DFT results

Within optB88-vdW, Rb2CaPbO4 [P2/m] is found to have a volume of 17.3 Å³ per atom.
Within N12-SX, bcc vanadium metal (R-3m before relaxation) is found to have a calculated band gap of 0.00 eV. Experimentally, it has a band gap of 0 eV (a metal, no gap).